First-principles data

We ran r2SCAN on rhombohedral Sc4Mg3Al (space group No. 166) and found that its mean atomic volume is 22.0 Å³ per atom.
We ran r2SCAN on orthorhombic Pd4Sb (space group No. 65) and found that its mean atomic volume is 17.4 Å³ per atom.
We ran r²SCAN+U on triclinic SrZnV(PO4)2 (space group No. 2) and found that its mean atomic volume is 12.1 Å³ per atom.
We ran r²SCAN+rVV10 on monoclinic Na3LaAc2Te6 (space group No. 12) and found that its mean atomic volume is 35.6 Å³ per atom.
We ran r²SCAN+rVV10 on Sn6As2TeS3 (space group C2/m) and found that its mean atomic volume is 25.1 Å³ per atom.
We ran r2SCAN on tetragonal Ta2Ru3In (space group No. 123) and found that its mean atomic volume is 16.0 Å³ per atom.
When orthorhombic Sr3Ag11 (space group No. 71) is calculated with r2SCAN, the mean atomic volume is 22.7 Å³ per atom.
When orthorhombic Mg7Sn2Bi2 (space group No. 65) is calculated with r2SCAN, the mean atomic volume is 28.5 Å³ per atom.
We ran r²SCAN+rVV10 on hexagonal CeOBr2 (space group No. 194) and found that its mean atomic volume is 23.5 Å³ per atom.
We ran r2SCAN on tetragonal Y2Cu3Ga4Al (space group No. 115) and found that its mean atomic volume is 17.2 Å³ per atom.
When U3TiGe5 (space group P63/mcm) is calculated with r2SCAN, the mean atomic volume is 20.3 Å³ per atom.
When triclinic KRhH2F8 (space group No. 2) is calculated with r²SCAN+rVV10, the mean atomic volume is 13.1 Å³ per atom.